According to r2SCAN+rVV10 on r2SCAN geometries, one impact of a neutral 25 eV Xe atom on H-terminated Si(100)-(2×1) (one H per dimer atom) (incident along the surface normal, on a trajectory passing 1.92 Å from the Si atom 1.2 Å below the top and 0.14 Å from the Si atom 2.5 Å below the top, substrate at 0 K, at the moment of maximum force on the projectile) (remark: not checked against measurements; one trajectory, not a mean) has a potential energy (relative to the slab at rest and the projectile far away) of 7.90 eV.